Compound, Symmetry, System, Theory, Remark, Result
GeSi2O6, #5, "ε_biax = +1% in the (001) plane, all other strains zero", r2SCAN, doubtful, hole mass (harmonic mean over directions) 3.264 m_e
TiSi2O6, C222, at 2 GPa, LDA, -, hole mass (harmonic mean over directions) 1.998 m_e
LaSb5O12, R-3m, +1% biaxial strain in the (0001) plane, LDA, doubtful, hole mass (harmonic mean over directions) 2.070 m_e
WO3, #129, "uniaxial [001] strain of +2.25%, laterally clamped", PW91, doubtful, hole mass (harmonic mean over directions) 1.622 m_e
Mg2GeO4, Fd-3m, -1% biaxial strain in the (110) plane, LDA, doubtful, hole mass (harmonic mean over directions) 0.972 m_e
VFeP2S6, #5, -, r2SCAN+rVV10, -, hole mass (harmonic mean over directions) 3.932 m_e; largest spin moment on one atom 3.282 μB
YSc2GaN4, #139, -, PBEsol, -, hole mass (harmonic mean over directions) 0.401 m_e; shear modulus (Hill average) 122.5 GPa; Young's modulus (Hill average) 303.8 GPa; elastic constant C11 333.2 GPa; elastic constant C12 88.52 GPa
ordered Rb0.5Li0.5F, #15, uniaxial [100] strain of +2%, PBE, doubtful, hole mass (harmonic mean over directions) 6.326 m_e